Calculated properties

Nd₂Ir₂O₇ (space group Fd3̄m, No. 227) / r²SCAN / site-averaged Ir spin moment (incl. induced contributions) 0.93 μ_B